First-principles data

We ran r2SCAN+D3(BJ)-ATM on Mg₂H₂O₃ [#164] (uniaxial [112̄0] strain of -3%) and found that its calculated VBM–CBM gap is 4.8 eV.
We ran LDA on MgZn5O6 [P-3m1] and found that its calculated VBM–CBM gap is 1.3 eV.
We ran LDA on K₂AgLiTeSe [#24] and found that its calculated VBM–CBM gap is 1.3 eV.
We ran r2SCAN+D3(BJ) on CsKYInCl₆ [#146] and found that its calculated VBM–CBM gap is 3.8 eV.